Q: What does r2SCAN give for Er2IrRh (No. 123) (element: H)?
A: The average binding energy of inserted H is 0.38 eV.

Q: What does r2SCAN give for SrPdAl2 (Cmcm) (element: H)?
A: The average binding energy of inserted H is 0.53 eV.

Task: estimate the r2SCAN result for Pd2Ra (No. 227) (element: H).
Answer: average binding energy of inserted H 0.38 eV